L12 MgAg3 (Pm-3m); optB88-vdW; DOS near E_F (about ±0.2 eV): 0.280 states/eV per atom; mean carrier speed at the Fermi energy: 13.29 10⁵ m/s
SnNbS2Se2 (P3m1); r2SCAN+rVV10; DOS near E_F (about ±0.2 eV): 0.519 states/eV per atom
Ta2MoN3 (P-6); LAK; DOS near E_F (about ±0.2 eV): 0.408 states/eV per atom
RuFeAl2 (P4/mmm); RPBE; DOS near E_F (about ±0.2 eV): 0.912 states/eV per atom; mean carrier speed at the Fermi energy: 3.490 10⁵ m/s; degree of spin polarisation around E_F: -53.15 %; maximum spin magnetic moment on a single atom: 0.955 Bohr magnetons